Simulation summary

formula & space group & theory & result \\
\hline
LuNi5 & P6/mmm & r2SCAN meta-GGA & maximum magnetic moment on an individual atom 0.52 μB; μ$_{0M}$ 0.29 T; absolute spin polarisation at the Fermi level 52 %; min(E$_{non}$-FM) − E$_{FM}$ 28 meV per magnetic atom \\
LiCaN & No. 216 & r²SCAN+rVV10 & magnetic moment 0.00 μB per atom \\